Simulation summary

formula, symmetry, system, theory, local spin population from Voronoi analysis [electrons]
3C-SiC, F-43m, "Ni on Si's site, 3C polytype, charge +1, spin 1/2, about C3v symmetry, nucleus: Si with 4 C at 1.87 to 1.89 Å, 3.13 Å from the atom with the most spin, mean of 3 alike", r2SCAN on HSE06 geometries, 0.013